DFT results

crystal, space group, method, volume magnetization μ_0M [T], spin polarization at E_F [%]
LaCrFe11, Imm2, r2SCAN, 1.61, -47